First-principles data

* Mg3TiO4 (Pm-3m, #221): r2SCAN largest atomic moment 1.18 μB, magnetisation 0.00 T, size of the spin polarisation at Fermi level 0.00 %, lead of parallel spins over the best other order -44 meV per magnetic atom
* (001) NbCoRu surface (Imma, #74): r2SCAN work function 4.02 eV
* Y8BiSc7O24 (P-1), (001) surface: r2SCAN surface energy 1.33 J/m2
* (112) Ni4AuAl3 surface (P4/mmm, #123), spin polarization neglected: r2SCAN work function 4.90 eV
* (102) MgCdZn2Te4 surface (I-42m, #121): r²SCAN+rVV10 surface energy 0.42 J/m2
* Ca7Zn24PtO32 (P1), (1-10) surface: r2SCAN surface energy 0.80 J/m2
* Na2MnCr2O6 (Cmcm, #63), ion: Cu, by: interstitial, directions: 1: r²SCAN+U (on a learned potential's structures, which DFT didn't relax again where its forces were small, with any size correction from that potential's own relaxations) migration barrier for interstitial Cu along the easiest path 0.465 eV
* Fe5Ni (Cmmm): r²SCAN+rVV10 energy of the cheapest swap of two unlike atoms 0.02 eV